compound & system & theory & remark & result \\
\hline
gas-phase reaction MoOCl2 → MoCl2 + O & - & ωB97M(2)//PBE0-D3(BJ) & not checked against measurements & reaction enthalpy at 298 K 673.6 kJ mol⁻¹ \\
the gas-phase abstraction RhF6 + SiH3 → RhF5 + SiH3F & - & PW6B95-D3(BJ)//ωB97X-D3(BJ) & the same calculation in ωB97M-V missed its lab check on transition metals' reaction enthalpies & enthalpy of reaction at 298 K -450.4 kJ mol⁻¹ \\
the gas-phase reaction TiCp2Me2 + SiH4 → TiCp2HMe + SiH3Me & - & ωB97M(2)//PBE0-D3(BJ) & not checked against measurements & reaction enthalpy at 298 K -28.1 kJ mol⁻¹ \\
gas-phase reaction InBr3 + H2O → InBr2(OH) + HBr & - & ωB97M(2)//PBE0-D3(BJ) & not checked against measurements & reaction enthalpy at 298 K 97.8 kJ mol⁻¹ \\
gas-phase reaction GaH2(OtBu) → GaH + tBuOH & - & r2SCAN-D4//PBE0-D3(BJ) & not checked against measurements & reaction enthalpy at 298 K 144.1 kJ mol⁻¹ \\
the gas-phase abstraction SiH2Cl2 + SiH3 → SiH2Cl + SiH3Cl & - & r2SCAN-D4//ωB97X-D3(BJ) & - & enthalpy of reaction at 298 K 7.4 kJ mol⁻¹ \\
the gas-phase reaction IrF6 → IrF5 + F & - & RPBE//PBE0-D3(BJ) & not checked against measurements & reaction enthalpy at 298 K 333.3 kJ mol⁻¹ \\
the gas-phase reaction CF2CO → CF2 + CO & - & optB88-vdW//PBE0-D3(BJ) & not checked against measurements & reaction enthalpy at 298 K 47.9 kJ mol⁻¹ \\
gas-phase reaction SiCl2 → SiCl + Cl & - & optB88-vdW//PBE0-D3(BJ) & - & reaction enthalpy at 298 K 429.5 kJ mol⁻¹ \\
the gas-phase reaction TiI4 + H2 → TiHI3 + HI & - & CCSD(T)//PBE0-D3(BJ) & not checked against measurements & reaction enthalpy at 298 K 168.5 kJ mol⁻¹ \\
gas-phase reaction Al(N(CH3)2)2Cp → AlH(N(CH3)2)Cp + CH3NCH2 & - & ωB97M(2)//PBE0-D3(BJ) & not checked against measurements & reaction enthalpy at 298 K 145.3 kJ mol⁻¹ \\
gas-phase reaction AlH2(EtCp) → AlH(EtCp) + H & - & r2SCAN+rVV10//PBE0-D3(BJ) & not checked against measurements & reaction enthalpy at 298 K 318.4 kJ mol⁻¹ \\
gas-phase reaction AlH2(iPr-amd) → AlH(CH3CH(CH3)NC(CH2)NCH(CH3)CH3) + H2 & iPr-amd: N,N'-diisopropylacetamidinate & PBE0-D3(BJ) & not checked against measurements & reaction enthalpy at 298 K 165.9 kJ mol⁻¹; ΔS_rxn (298 K, 1 bar) 100 J/(mol K) \\
gas-phase addition pathway from MoO2Br2 + BH3 to MoH(O)(BH2O)Br2 & - & PBE0-D3(BJ)//ωB97X-D3(BJ) & not checked against measurements & enthalpy of reaction at 298 K -96.9 kJ mol⁻¹ \\
gas-phase reaction CH3NH2 → CH2NH + H2 & - & PBE0-D3(BJ) & not checked against measurements & reaction enthalpy at 298 K 130.2 kJ mol⁻¹; ΔS_rxn (298 K, 1 bar) 117 J/(mol K) \\
homogeneous gas-phase silylation step Al(CH3)2Cl + Si2H6 → Al(SiH3)(CH3)Cl + SiH3CH3 & - & PBE0-D3(BJ)//ωB97X-D3(BJ) & not checked against measurements & enthalpy of reaction at 298 K 3.3 kJ mol⁻¹ \\
abstraction reaction TaBr5 + H → TaBr4 + HBr in the gas phase & - & CCSD(T)//ωB97X-D3(BJ) & the same calculation in ωB97M-V missed its lab check on transition metals' reaction enthalpies; strong spin-orbit coupling is left out & enthalpy of reaction at 298 K -91.4 kJ mol⁻¹ \\
gas-phase ligand exchange Pt(MeCp)(CH3)3 + BCl3 → Pt(MeCp)(CH3)2Cl + BCl2CH3 & - & PBE0-D3(BJ)//ωB97X-D3(BJ) & not checked against measurements & enthalpy of reaction at 298 K -16.4 kJ mol⁻¹ \\
abstraction reaction InF3 + H → InF2 + HF in the gas phase & - & r2SCAN-D4//ωB97X-D3(BJ) & - & enthalpy of reaction at 298 K -141.3 kJ mol⁻¹ \\
protolytic cleavage of a ligand from TaF5 by (CH3)3CNH2 yielding Ta((CH3)3CNH)F4 and HF in the gas phase & - & r2SCAN-D4//ωB97X-D3(BJ) & the same calculation in ωB97M-V missed its lab check on transition metals' reaction enthalpies & enthalpy of reaction at 298 K 59.5 kJ mol⁻¹ \\
gas-phase reaction Si2H6 + H2O → SiH2(SiH3)(OH) + H2 & - & ωB97M(2)//PBE0-D3(BJ) & - & reaction enthalpy at 298 K -62.3 kJ mol⁻¹ \\
gas-phase reaction Rh(EtCp)(cod) → RhH(cod) + cyclo[C(CHCH3)CHCHCHCH] & cod: 1,5-cyclooctadiene & rev-vdW-DF2//PBE0-D3(BJ) & not checked against measurements & reaction enthalpy at 298 K 294.8 kJ mol⁻¹ \\
reaction of TaI5 with CH3OH to form Ta(CH3O)I4 and HI in the gas phase & - & PBE0-D3(BJ)//ωB97X-D3(BJ) & the same calculation in ωB97M-V missed its lab check on transition metals' reaction enthalpies & enthalpy of reaction at 298 K -46.2 kJ mol⁻¹ \\
exchange reaction SiH(CH3)3(g) + AlCl3(g) → SiHCl(CH3)2(g) + Al(CH3)Cl2(g) & - & r2SCAN-D4//ωB97X-D3(BJ) & not checked against measurements & enthalpy of reaction at 298 K 32.0 kJ mol⁻¹ \\
gas-phase ligand exchange Mo((CH3)3CN)2(N(CH3)2)2 + Si2H6 → MoH((CH3)3CN)2(N(CH3)2) + CH3N(CH3)SiH2SiH3 & - & r2SCAN-D4//ωB97X-D3(BJ) & not checked against measurements & enthalpy of reaction at 298 K 23.9 kJ mol⁻¹ \\
gas-phase reaction CH2F2 → CHF2 + H & - & r2SCAN+rVV10//PBE0-D3(BJ) & not checked against measurements & reaction enthalpy at 298 K 399.4 kJ mol⁻¹ \\
gas-phase addition pathway from RuOF4 + HCl to Ru(OH)ClF4 & - & ωB97M-V//ωB97X-D3(BJ) & not checked against measurements; spin-contaminated & enthalpy of reaction at 298 K 47.3 kJ mol⁻¹; free enthalpy of reaction Δ_rG at 100 °C and 1 bar 90.2 kJ mol⁻¹; free enthalpy of reaction Δ_rG at 200 °C and 1 bar 101.4 kJ mol⁻¹; free enthalpy of reaction Δ_rG at 300 °C and 1 bar 112.4 kJ mol⁻¹; free enthalpy of reaction Δ_rG at 400 °C and 1 bar 123.2 kJ mol⁻¹ \\
the gas-phase reaction AlMe2(NEtMe) → AlMe2(NHMe) + C2H4 & - & r2SCAN-D4//PBE0-D3(BJ) & not checked against measurements & reaction enthalpy at 298 K 80.4 kJ mol⁻¹ \\
gas-phase reaction MoO2Br2 + cyclo[NHSiH2NHSiH2] → MoO(cyclo[NSiH2NHSiH2])(OH)Br2 & second reactant: a molecular model of a silazane ring of two Si; surface modeled: silicon nitride & ωB97M-V//ωB97X-D3(BJ) & not checked against measurements; a structure keeps a stray imaginary mode & enthalpy of reaction at 298 K -0.6 kJ mol⁻¹; free enthalpy of reaction Δ_rG at 100 °C and 1 bar 61.4 kJ mol⁻¹; free enthalpy of reaction Δ_rG at 200 °C and 1 bar 78.8 kJ mol⁻¹; free enthalpy of reaction Δ_rG at 300 °C and 1 bar 96.1 kJ mol⁻¹; free enthalpy of reaction Δ_rG at 400 °C and 1 bar 113.3 kJ mol⁻¹ \\
gas-phase reaction Hf(CH3O)(MeCp)2(CH3) + Si(NH2)4 → Hf(NHSi(NH2)3)(MeCp)2(CH3) + CH3OH & second reactant: a molecular model of an amino group; surface modeled: silicon nitride & ωB97M-V//ωB97X-D3(BJ) & not checked against measurements & enthalpy of reaction at 298 K 56.0 kJ mol⁻¹; free enthalpy of reaction Δ_rG at 100 °C and 1 bar 62.3 kJ mol⁻¹; free enthalpy of reaction Δ_rG at 200 °C and 1 bar 64.4 kJ mol⁻¹; free enthalpy of reaction Δ_rG at 300 °C and 1 bar 66.6 kJ mol⁻¹; free enthalpy of reaction Δ_rG at 400 °C and 1 bar 68.8 kJ mol⁻¹ \\
abstraction reaction RuOF4 + SiH3 → RuOF3 + SiH3F in the gas phase & - & PBE0-D3(BJ)//ωB97X-D3(BJ) & the same calculation in ωB97M-V missed its lab check on transition metals' reaction enthalpies & enthalpy of reaction at 298 K -328.1 kJ mol⁻¹ \\
gas-phase reaction AlH2(SiH3) → AlH + SiH4 & - & ωB97M(2)//PBE0-D3(BJ) & not checked against measurements & reaction enthalpy at 298 K 103.6 kJ mol⁻¹ \\